Calculated properties

Interstitial Ag in wurtzite GaN (space group P63mc) (charge +2, spin 1/2, about Cs symmetry) was studied in hybrid DFT (HSE06), where its net spin on all the Ag atoms equals 0.11 electrons, its net spin on all the Ga atoms equals -0.01 electrons and its net spin on all the N atoms equals 0.90 electrons.
Within PBEsol on HSE06 geometries, the Ag-Mg pair (Ag$_{\mathrm{Zn}}$–Mg$_{\mathrm{Zn}}$) in ZnO (zinc oxide) (charge state +1, total spin 1, approximate point group C1) is found to have a net spin on all the Ag atoms of 0.50 electrons, a net spin on all the Mg atoms of 0.00 electrons, a net spin on all the O atoms of 1.30 electrons and a net spin on all the Zn atoms of 0.20 electrons.